DFT results

r2SCAN+rVV10 gives Hg2Sn2Sb3P (space group C2) a calculated density of 6.77 g/cm3, an energy above the convex hull of competing phases of 62 meV/atom, a cohesive energy of 2.50 eV atom⁻¹ and an electronic density of states at the Fermi level N(EF) of 0.01 per eV per atom.
Experiment gives Ni3Al (Pm-3m) a density of 7.5 g/cm³ and a cohesive energy of 4.62 eV per atom (L1_2). r2SCAN predicts that L12 Ni3Al has a calculated density of 7.69 g/cm3, an energy above the convex hull of competing phases of -34 meV/atom, a cohesive energy of 4.81 eV atom⁻¹ and an electronic density of states at the Fermi level N(EF) of 0.51 per eV per atom.
r2SCAN gives Rb2OsO5 (space group I4mm) a calculated density of 4.53 g/cm3, an energy above the convex hull of competing phases of 34 meV/atom and a cohesive energy of 4.41 eV atom⁻¹.
r2SCAN+rVV10 gives Na2AsTe2 (space group P212121) a calculated density of 4.26 g/cm3, an energy above the convex hull of competing phases of 0 meV/atom and a cohesive energy of 2.75 eV atom⁻¹.
r2SCAN predicts that DyCu6O8Cl (space group Fm-3m) has a calculated density of 6.08 g/cm3, an energy above the convex hull of competing phases of -26 meV/atom and an electronic density of states at the Fermi level N(EF) of 0.11 per eV per atom.
r2SCAN predicts that Ca4V2O9 (space group P-3c1) has a calculated density of 3.61 g/cm3, an energy above the convex hull of competing phases of 125 meV/atom and a cohesive energy of 5.86 eV atom⁻¹.
r2SCAN gives CsCl-type LiMg a calculated density of 1.29 g/cm3, an energy above the convex hull of competing phases of -3 meV/atom, a cohesive energy of 1.70 eV atom⁻¹ and an electronic density of states at the Fermi level N(EF) of 0.39 per eV per atom.
As measured, ThBe13 (Fm-3c) has a density of 4.1 g/cm³. r2SCAN gives ThBe13 (space group Fm-3c) a calculated density of 4.17 g/cm3, an energy above the convex hull of competing phases of -118 meV/atom, a cohesive energy of 4.12 eV atom⁻¹ and an electronic density of states at the Fermi level N(EF) of 0.17 per eV per atom.
r2SCAN gives Li10BaMg2 (space group Fmmm) a calculated density of 1.29 g/cm3, an energy above the convex hull of competing phases of 26 meV/atom, a cohesive energy of 1.63 eV atom⁻¹ and an electronic density of states at the Fermi level N(EF) of 0.53 per eV per atom.
r2SCAN predicts that Co3GaAl3 (space group R-3m) has a calculated density of 6.06 g/cm3, an energy above the convex hull of competing phases of 111 meV/atom, a cohesive energy of 4.32 eV atom⁻¹ and an electronic density of states at the Fermi level N(EF) of 0.37 per eV per atom.
r2SCAN predicts that Sr3CaTi4O12 (space group C2) has a calculated density of 4.85 g/cm3, an energy above the convex hull of competing phases of 10 meV/atom and a cohesive energy of 6.46 eV atom⁻¹.
r2SCAN gives Na3CuO2 (space group Ibam) a calculated density of 3.39 g/cm3, an energy above the convex hull of competing phases of 7 meV/atom and a cohesive energy of 3.37 eV atom⁻¹.
r2SCAN gives SrIn4 (space group C2/m) a calculated density of 6.38 g/cm3, an energy above the convex hull of competing phases of -10 meV/atom, a cohesive energy of 2.68 eV atom⁻¹ and an electronic density of states at the Fermi level N(EF) of 0.32 per eV per atom.
r2SCAN gives V3H4 (space group Fd-3m) a calculated density of 4.88 g/cm3, an energy above the convex hull of competing phases of 93 meV/atom, a cohesive energy of 3.52 eV atom⁻¹ and an electronic density of states at the Fermi level N(EF) of 0.43 per eV per atom.
r2SCAN+rVV10 predicts that Cs2NaVO4 (space group P21/m) has a calculated density of 4.44 g/cm3, an energy above the convex hull of competing phases of -37 meV/atom and a cohesive energy of 4.81 eV atom⁻¹.
HSE06 gives Y6Pt2C (space group C2/m) a calculated density of 6.99 g/cm3 and an energy above the convex hull of competing phases of 50 meV/atom.
rev-vdW-DF2 predicts that SrO3 (space group P-421m) has a calculated density of 4.52 g/cm3 and an energy above the convex hull of competing phases of 93 meV/atom.
r2SCAN gives LiSrCd4 (space group P6/mmm) a calculated density of 5.89 g/cm3, an energy above the convex hull of competing phases of 20 meV/atom, a cohesive energy of 1.56 eV atom⁻¹ and an electronic density of states at the Fermi level N(EF) of 0.40 per eV per atom.
r2SCAN gives AuCdIn (space group F-43m) a calculated density of 10.15 g/cm3, an energy above the convex hull of competing phases of -6 meV/atom, a cohesive energy of 2.55 eV atom⁻¹ and an electronic density of states at the Fermi level N(EF) of 0.35 per eV per atom.
r2SCAN predicts that Cs2MnTe2 (space group Ibam) has a calculated density of 4.32 g/cm3, an energy above the convex hull of competing phases of -37 meV/atom and a cohesive energy of 2.96 eV atom⁻¹.
In experiments on LiInS2 (Pna21), the density is 3.54 g/cm³ (orthorhombic). r2SCAN gives LiInS2 (space group Pna21) a calculated density of 3.37 g/cm3, an energy above the convex hull of competing phases of -63 meV/atom and a cohesive energy of 3.61 eV atom⁻¹.
r2SCAN+rVV10 gives MgCd3Se4 (space group P-43m) a calculated density of 5.06 g/cm3, an energy above the convex hull of competing phases of 8 meV/atom and a cohesive energy of 2.98 eV atom⁻¹.
r2SCAN gives EuAl2S4 (space group Fddd) a calculated density of 3.47 g/cm3, an energy above the convex hull of competing phases of -78 meV/atom and a cohesive energy of 4.70 eV atom⁻¹.
r2SCAN+rVV10 gives Sc4GeS2 (space group R-3m) a calculated density of 3.77 g/cm3, an energy above the convex hull of competing phases of 163 meV/atom, a cohesive energy of 5.30 eV atom⁻¹ and an electronic density of states at the Fermi level N(EF) of 0.44 per eV per atom.
PBEsol gives Sc5O7 (space group C2/m) a calculated density of 4.34 g/cm3, an energy above the convex hull of competing phases of 40 meV/atom and an electronic density of states at the Fermi level N(EF) of 0.11 per eV per atom.
r2SCAN gives Dy4AsS3 (space group Pm-3m) a calculated density of 7.83 g/cm3 and an electronic density of states at the Fermi level N(EF) of 0.37 per eV per atom.
MS2 gives Cu4(SO4)Te (space group P213) a calculated density of 5.88 g/cm3.
r2SCAN gives Rh7Sn (space group Fm-3m) a calculated density of 12.11 g/cm3, an energy above the convex hull of competing phases of 8 meV/atom, a cohesive energy of 5.28 eV atom⁻¹ and an electronic density of states at the Fermi level N(EF) of 0.91 per eV per atom.
r2SCAN gives Fe2B7 (space group Pbam) a calculated density of 4.83 g/cm3, an energy above the convex hull of competing phases of 15 meV/atom, a cohesive energy of 5.95 eV atom⁻¹ and an electronic density of states at the Fermi level N(EF) of 0.17 per eV per atom.
As measured, YF3 (Pnma) has a density of 5.069 g/cm³ and a cohesive energy of 6.14 eV per atom (heats of formation). r2SCAN predicts that orthorhombic YF3 (space group Pnma) has a calculated density of 5.06 g/cm3, an energy above the convex hull of competing phases of -1051 meV/atom and a cohesive energy of 6.18 eV atom⁻¹.
r2SCAN gives Sc6Pt5Ag (space group Immm) a calculated density of 10.40 g/cm3, an energy above the convex hull of competing phases of 9 meV/atom, a cohesive energy of 5.77 eV atom⁻¹ and an electronic density of states at the Fermi level N(EF) of 0.64 per eV per atom.
r2SCAN+rVV10 gives InGa7Bi8 (space group F-43m) a calculated density of 7.30 g/cm3, an energy above the convex hull of competing phases of 12 meV/atom, a cohesive energy of 2.76 eV atom⁻¹ and an electronic density of states at the Fermi level N(EF) of 0.06 per eV per atom.